According to HSE06 hybrid DFT, Cu1 Nb1 Pt1(11-20) [P-6m2, hexagonal] (6.5 Å thin film) has a vacuum work function of 4.7 eV.

According to r2SCAN meta-GGA, Ni2 Pt1 Ti2(100) [P4/mbm, tetragonal] (10.1 Å thin film) has a vacuum work function of 4.0 eV.

At the MS-PBEl level, Ag1 Al1 Hf1 Pd1(110) [F-43m, cubic] (6.8 Å thin film) shows a vacuum work function of 4.1 eV.

At the MS1 level, Cr1 Pd4(001) [I4/m, tetragonal] (7.7 Å thin film) (remark: not the ground state) shows a vacuum work function of 4.7 eV.

According to r2SCAN meta-GGA, a (101) film of Y4ZnAl (about 10 Å thick, with Lu for the outermost Y) has a vacuum work function of 3.1 eV.

At the DFT (PBEsol) level, a film with its surfaces parallel to the (110) planes of Al3 Zr2 (t_film ≈ 9 Å, surface ∥ parent {210}_cubic) shows a vacuum work function of 3.7 eV.

At the HSE06 hybrid DFT level, Rh2 W1(001) [I4₁/amd, tetragonal] (11.5 Å thin film) shows a vacuum work function of 5.0 eV.

At the r2SCAN meta-GGA level, the (001) surface of NiCu [C2/m] (8.5 Å film) (remark: doubtful) shows a vacuum work function of 4.6 eV.